Simulation summary

## tetragonal Sc$_3$Ru$_2$Tl (P4/mmm, tetragonal)
PET-OMAD-S (machine-learned potential) results
formation energy: -0.54 eV per atom

## hexagonal VNbC$_2$ (P-6m2, hexagonal)
r2SCAN results
resistivity times mean free path, ρλ (in the basal plane): 10.94 10⁻¹⁶ Ω m²
resistivity times mean free path, ρλ (along c): 5.844 10⁻¹⁶ Ω m²